{"compound": "Pt24Ca7GeO48", "space_group": "Cmmm, no. 65", "method": "DFT (PBEsol)", "crystal density [g cm⁻³]": 10.25, "decomposition energy (negative if stable) [meV per atom]": 30, "D(E_F) [per eV per atom]": 0.22}
{"compound": "SrIr4Ge5As", "space_group": "I222", "system": "no spin", "method": "DFT (r2SCAN)", "crystal density [g cm⁻³]": 10.72, "atomisation energy per atom [eV/atom]": 5.19, "D(E_F) [per eV per atom]": 0.458}
{"compound": "ErZnAsO", "space_group": "P4/nmm", "system": "(101) surface", "method": "r2SCAN+rVV10", "surface formation energy [J/m2]": 1.19}
{"compound": "(1 1 0) SnGaCo2 surface", "space_group": "Fm-3m, no. 225", "method": "BEEF-vdW, on RPBE's structures", "O adsorption energy (BEEF-vdW) [eV]": -0.15}
{"compound": "Zr4O", "space_group": "R-3, no. 148", "method": "DFT (r2SCAN)", "net magnetic moment μ [μ_B/atom]": 0.00}
{"compound": "MoZrO5", "space_group": "C2/c, no. 15", "method": "DFT (r2SCAN)", "crystal density [g cm⁻³]": 3.84, "decomposition energy (negative if stable) [meV per atom]": 88, "atomisation energy per atom [eV/atom]": 6.35}
{"compound": "4H-SiC", "method": "DFT (r2SCAN)", "net magnetic moment μ [μ_B/atom]": 0.00}
{"compound": "Ga11LaSr2O20", "space_group": "Cm, no. 8", "method": "r2SCAN+rVV10", "volume per atom [A^3/atom]": 12.5}
{"compound": "(1 0 1) NiCoU surface", "space_group": "Imma, no. 74", "method": "DFT (r2SCAN)", "C adsorption energy (r2SCAN) [eV]": 1.655}
{"compound": "Sr3Li4Si2N6", "space_group": "C2/m, no. 12", "method": "r2SCAN+rVV10", "volume per atom [A^3/atom]": 12.1}
{"compound": "GaTcTi", "space_group": "I4mm, no. 107", "method": "DFT (r2SCAN)", "crystal density [g cm⁻³]": 8.05, "decomposition energy (negative if stable) [meV per atom]": -70, "atomisation energy per atom [eV/atom]": 5.18}
{"compound": "(0 0 1) OsZrSi surface", "space_group": "Pnma, no. 62", "method": "DFT (r2SCAN)", "surface formation energy [J/m2]": 2.65}
{"compound": "(1 0 0) antiperovskite PbCa3O surface", "space_group": "Pm-3m, no. 221", "method": "DFT (r2SCAN)", "surface formation energy [J/m2]": 1.06}
{"compound": "(0 0 1) CuPdBa2 surface", "space_group": "Pmmn, no. 59", "system": "another cut", "method": "DFT (r2SCAN)", "work function φ [eV]": 2.04}
{"compound": "(1 0 0) In2SbS surface", "space_group": "P4/mmm, no. 123", "method": "r2SCAN+rVV10", "remark": "perhaps lowered by a distortion", "surface formation energy [J/m2]": 0.47}
{"compound": "ZrPd2Ge", "space_group": "P6_3/mmc, no. 194", "method": "DFT (r2SCAN)", "E_form [eV/atom]": -0.71}
{"compound": "V2Zr2C3", "space_group": "C2/m, no. 12", "system": "compare: mixture", "method": "DFT (PBEsol)", "PBEsol equilibrium volume [A^3/atom]": 12.14, "E_form at the PBEsol level [eV/atom]": -0.768}
{"compound": "Mn2O3", "space_group": "Ibca, no. 73", "experiment": "Mn2O3 (Ia-3): cohesive energy = 2267.9 kJ/mol (298.15 K, atomisation enthalpy at 298 K); Mn2O3 (phase not stated): density = 4.9 g/cm³", "method": "DFT (r2SCAN)", "crystal density [g cm⁻³]": 5.05, "atomisation energy per atom [eV/atom]": 5.07}
{"compound": "B4C", "space_group": "Cm, no. 8", "system": "chromium incorporated on the boron sublattice", "method": "the study of a defect (r2SCAN, against HSE06's band edges)", "E_form (mid-gap Fermi level, growth conditions favoring the defect) [eV]": 2.98}
{"compound": "RuSn7Mg8Cu16Te32", "space_group": "I-42m, no. 121", "method": "hybrid DFT (HSE06)", "calculated VBM–CBM gap [eV]": 0.98}
{"compound": "(0 0 1) PbTe2 surface", "space_group": "I4/mcm, no. 140", "method": "r2SCAN+rVV10", "surface formation energy [J/m2]": 0.40}
{"compound": "(1 0 0) gamma-brass Cd8Au5 surface", "method": "DFT (r2SCAN)", "work function φ [eV]": 4.29}
{"compound": "BiAuCa", "space_group": "F-43m, no. 216", "system": "compare: mixture", "method": "PBEsol against the same mixture relaxed again", "PBEsol energy relative to the mixture of competing phases [meV per atom]": -89}
{"compound": "Y3ZrO6", "space_group": "R-3", "method": "hybrid DFT (HSE06)", "calculated VBM–CBM gap [eV]": 0.45}
{"compound": "Al4SrO7", "space_group": "C2/c, no. 15", "system": "neutral vacancy on the oxygen sublattice, O-rich", "method": "hybrid DFT (HSE06)", "formation enthalpy [eV]": 6.17}
{"compound": "NaPrSe2", "space_group": "R-3m", "system": "interstitial Al", "method": "r2SCAN+rVV10", "remark": "4f moments left out", "lattice volume expansion due to a single aluminum interstitial [Å3]": 8.5, "ΔM_tot of the cell on adding one Al atom [μ_B]": 0.00}
{"compound": "Cd3TeSe2", "space_group": "Fdd2, no. 43", "method": "hybrid DFT (HSE06)", "calculated smallest direct gap [eV]": 1.43, "calculated band-gap energy (incl. SOC) [eV]": 1.24}
{"compound": "HgBeTe2", "space_group": "I-42d", "system": "(110) surface, slab: large", "method": "the study of adsorption in HSE06+D4 (starting from r2SCAN's structures)", "remark": "at this coverage", "E_ads(H) from HSE06+D4 [eV]": 1.30}
{"compound": "(11-20) Nb3S4 surface", "space_group": "P6_3/m, no. 176", "method": "r2SCAN+rVV10", "surface formation energy [J/m2]": 1.12}
{"compound": "RuCr8", "space_group": "I4/mmm, no. 139", "method": "DFT (PBEsol)", "crystal density [g cm⁻³]": 8.30, "decomposition energy (negative if stable) [meV per atom]": 53, "D(E_F) [per eV per atom]": 0.91}
{"compound": "Fe6CoGe", "space_group": "R3m", "method": "DFT (r2SCAN)", "crystal density [g cm⁻³]": 8.26, "decomposition energy (negative if stable) [meV per atom]": 25, "atomisation energy per atom [eV/atom]": 4.65, "D(E_F) [per eV per atom]": 0.57}
{"compound": "Bi4GeS7", "space_group": "P-3m1, no. 164", "method": "vdW-DF-cx", "crystal density [g cm⁻³]": 6.36, "decomposition energy (negative if stable) [meV per atom]": 34}